Crystal	Case	Theory	Remark	Result
the fcc Ir(111) / 1 atomic plane of bcc Mo(110) / fcc Ir(111) junction	listed from the bottom up, matched at 15:14:15 surface cells, strained by up to 1.4%, each crystal's close-packed rows turned from the last one's by 11° then 11°, the two leads twinned	PBEsol + Landauer transport	the same calculation in r2SCAN missed its lab check on sharp joins of pure metals; an idealized interface; a layer is distorted or partly rebuilt	RA product 0.806 fΩ m²; mean reflection coefficient for electrons 60.6 %; specific Landauer conductance (per unit area) 0.7520 ×10¹⁵ S/m²
the gas-phase dissociation SF⁻ → S⁻ + F	-	ωB97M-V//ωB97X-D3(BJ)	not checked against measurements	ΔE of dissociation at 0 K 3.86 eV